First-principles data

Compound & Symmetry & Functional & Atomic volume [Å³ per atom] \\
\hline
NbGa4 & No. 129 & PBE & 16.7 \\